Calculated properties

CaLa<sub>2</sub>SiO<sub>6</sub> (space group #148)
functional: DFT-PBEsol
C<sub>13</sub>: 101.9 GPa
C<sub>33</sub>: 264.0 GPa
C<sub>44</sub>: 49.87 GPa
VRH Poisson's ratio: 0.337
longitudinal sound velocity v<sub>l</sub> (polycrystalline): 6.172 km s⁻¹
transverse wave speed c<sub>T</sub> in a polycrystalline solid: 3.058 km s⁻¹

Al<sub>2</sub>AsSb (space group #160)
functional: DFT-PBEsol
C<sub>13</sub>: 33.09 GPa
C<sub>33</sub>: 120.0 GPa
C<sub>44</sub>: 29.00 GPa
VRH Poisson's ratio: 0.271
empirical Vickers hardness estimate: 4.968 GPa
longitudinal sound velocity v<sub>l</sub> (polycrystalline): 5.119 km s⁻¹

CdPb<sub>3</sub>S<sub>3</sub>Se (space group #160)
functional: DFT-PBEsol
C<sub>13</sub>: 49.82 GPa
C<sub>33</sub>: 89.86 GPa
C<sub>44</sub>: 34.56 GPa
VRH Poisson's ratio: 0.324
longitudinal sound velocity v<sub>l</sub> (polycrystalline): 3.568 km s⁻¹
transverse wave speed c<sub>T</sub> in a polycrystalline solid: 1.821 km s⁻¹

ZrTiZn (space group I4mm)
functional: DFT-HSE06
C<sub>13</sub>: 91.35 GPa
C<sub>33</sub>: 153.3 GPa
C<sub>44</sub>: 108.9 GPa
VRH Poisson's ratio: 0.265
longitudinal sound velocity v<sub>l</sub> (polycrystalline): 5.598 km s⁻¹
transverse wave speed c<sub>T</sub> in a polycrystalline solid: 3.164 km s⁻¹

HfNb<sub>2</sub>V<sub>3</sub>N<sub>6</sub> (space group #149)
functional: DFT-PBEsol
C<sub>13</sub>: 187.1 GPa
C<sub>33</sub>: 730.0 GPa
C<sub>44</sub>: 241.0 GPa
maximum site-projected spin moment: 0.508 Bohr magnetons
VRH Poisson's ratio: 0.237
longitudinal sound velocity v<sub>l</sub> (polycrystalline): 8.167 km s⁻¹

TaCuAl<sub>2</sub> (space group #123)
functional: DFT-r2SCAN
C<sub>13</sub>: 97.88 GPa
C<sub>33</sub>: 267.6 GPa
C<sub>44</sub>: 102.9 GPa
VRH Poisson's ratio: 0.243
longitudinal sound velocity v<sub>l</sub> (polycrystalline): 5.812 km s⁻¹
transverse wave speed c<sub>T</sub> in a polycrystalline solid: 3.387 km s⁻¹

Mg<sub>2</sub>CdZnO<sub>4</sub> (space group #121)
functional: DFT-HSE06
C<sub>13</sub>: 111.4 GPa
C<sub>33</sub>: 142.1 GPa
C<sub>44</sub>: 67.34 GPa
VRH Poisson's ratio: 0.352
longitudinal sound velocity v<sub>l</sub> (polycrystalline): 6.165 km s⁻¹
transverse wave speed c<sub>T</sub> in a polycrystalline solid: 2.943 km s⁻¹

W2IrNi (space group P4/mmm)
functional: DFT-r2SCAN
C<sub>13</sub>: 234.4 GPa
C<sub>33</sub>: 442.3 GPa
C<sub>44</sub>: 191.1 GPa
VRH Poisson's ratio: 0.299
longitudinal sound velocity v<sub>l</sub> (polycrystalline): 5.279 km s⁻¹
transverse wave speed c<sub>T</sub> in a polycrystalline solid: 2.827 km s⁻¹